PW91 run on Na₃Cl₂Br (I4/mmm, #139), (110)-plane biaxial strain: +2% finished: strain-induced change in total energy = 2.643 meV atom⁻¹, avg. in-plane stress (+ = tension) = 0.849 GPa
SevenNet-0 (machine-learned potential) run on Ti₃Co₃Ge₂Si (P6̄, #174), (0001)-plane biaxial strain: -1% finished: strain-induced change in total energy = 1.390 meV atom⁻¹, avg. in-plane stress (+ = tension) = -1.687 GPa
r²SCAN+rVV10 run on γ-GeTe, (001)-plane biaxial strain: +2% finished: strain-induced change in total energy = 4.110 meV atom⁻¹, avg. in-plane stress (+ = tension) = 1.271 GPa
PET-OMat-S (machine-learned potential) run on Ba₂ZnBiSb (Ima2, #46), (100)-plane biaxial strain: -1.2% finished: strain-induced change in total energy = 2.306 meV atom⁻¹, avg. in-plane stress (+ = tension) = -0.840 GPa
EAM (force field) run on Mg₃Cu₅ (C222, #21), [001] axis strained uniaxially by +1% finished: strain-induced change in total energy = 0.210 meV atom⁻¹, axial stress under uniaxial loading (tensile positive) = 0.388 GPa
MACE-MPA-0 (machine-learned potential) run on Ga2NAs (R3m), +0.75% shear strain between [11-20] and [0001] finished: strain-induced change in total energy = 0.096 meV atom⁻¹, shear stress = 0.238 GPa
DFT-r2SCAN run on CuPt-ordered In₀.₅Ga₀.₅Sb, (0001) biaxial strain, ε_∥ = +1.5%, ε_⊥ = 0 finished: strain-induced change in total energy = 4.796 meV atom⁻¹, avg. in-plane stress (+ = tension) = 1.567 GPa
MACE-MPA-0 (machine-learned potential) run on alpha-MoSi₂ (I4/mmm, #139), (110)-plane biaxial strain: +0.75% finished: strain-induced change in total energy = 2.665 meV atom⁻¹, avg. in-plane stress (+ = tension) = 4.140 GPa
DFT-PBEsol run on GeHfO4 (P21/m), +3% uniaxial strain along [100] finished: strain-induced change in total energy = 1.570 meV atom⁻¹, axial stress under uniaxial loading (tensile positive) = 1.353 GPa
MACE-MPA-0 (machine-learned potential) run on PdAuAgIn (F4̄3m, #216), (111) biaxial strain, ε_∥ = +1.5%, ε_⊥ = 0 finished: strain-induced change in total energy = 5.674 meV atom⁻¹, avg. in-plane stress (+ = tension) = 3.185 GPa
PET-OMat-S (machine-learned potential) run on WGeSi (I4mm, #107), [110] axis strained uniaxially by -2.4% finished: strain-induced change in total energy = 10.66 meV atom⁻¹, axial stress under uniaxial loading (tensile positive) = -10.05 GPa
PET-MAD-S 1.6 (machine-learned potential) run on PbSnSeTe (P4/mmm, #123), +3.6% shear, axes [110] and [001] finished: strain-induced change in total energy = 1.357 meV atom⁻¹, shear stress = 0.403 GPa
PET-MAD-S 1.6 (machine-learned potential) run on ordered Ta₀.₅Nb₀.₅W (P2/m, #10), [100] axis strained uniaxially by -1% finished: strain-induced change in total energy = 1.117 meV atom⁻¹, axial stress under uniaxial loading (tensile positive) = -2.152 GPa
DFT-PBEsol run on In2Ga3AlSb6 (Pmm2), +2.4% biaxial strain in the (100) plane, other dimensions held (remark: doubtful) finished: strain-induced change in total energy = 11.59 meV atom⁻¹
SevenNet-0 (machine-learned potential) run on Pt2GeSi (Pmc21), +1% biaxial strain in the (001) plane finished: strain-induced change in total energy = 1.049 meV atom⁻¹, avg. in-plane stress (+ = tension) = 1.017 GPa
SevenNet-l3i5 (machine-learned potential) run on MnFe2Ni9 (P-3m1), -1.5% biaxial strain in the (0001) plane finished: strain-induced change in total energy = 6.296 meV atom⁻¹, avg. in-plane stress (+ = tension) = -6.300 GPa
PBE+D3(BJ) run on WSSe (P3̄m1, #164), (0001) biaxial strain, ε_∥ = +3%, ε_⊥ = 0 finished: strain-induced change in total energy = 26.08 meV atom⁻¹, avg. in-plane stress (+ = tension) = 7.157 GPa
DFT-PBEsol run on MnFe₂ (C2/m, #12), (001)-plane biaxial strain: -0.75% (remark: doubtful) finished: strain-induced change in total energy = 2.052 meV atom⁻¹
PET-OMat-S (machine-learned potential) run on Hf₂NbVO₈ (Cmm2, #35), [100] axis strained uniaxially by -2% finished: strain-induced change in total energy = 6.081 meV atom⁻¹, axial stress under uniaxial loading (tensile positive) = -7.942 GPa
MACE-MPA-0 (machine-learned potential) run on KCu₂NbSe₄ (Ama2, #40), (001)-plane biaxial strain: -1.6% finished: strain-induced change in total energy = 1.365 meV atom⁻¹, avg. in-plane stress (+ = tension) = -0.524 GPa
PET-OMAD-S+D3(BJ) (machine-learned potential) run on RbCdSb (P4/nmm, #129), (001)-plane biaxial strain: +1.2% finished: strain-induced change in total energy = 1.371 meV atom⁻¹, avg. in-plane stress (+ = tension) = 0.583 GPa
CHGNet 0.3.0 (machine-learned potential) run on HgZnSSe (R3m, #160), [0001] axis strained uniaxially by -1% finished: strain-induced change in total energy = 0.382 meV atom⁻¹, axial stress under uniaxial loading (tensile positive) = -0.425 GPa
DFT-PBE run on GaSe, atomically thin sheet, -3% in-plane uniaxial strain perpendicular to the shortest lattice vector finished: strain-induced change in total energy = 6.073 meV atom⁻¹, uniaxial stress (tension positive) = -2.081 N/m
SevenNet-0 (machine-learned potential) run on MgZn₅O₆ (C222, #21), [001] axis strained by +3%, remaining dimensions unchanged finished: strain-induced change in total energy = 5.105 meV atom⁻¹, axial stress under uniaxial loading (tensile positive) = 4.391 GPa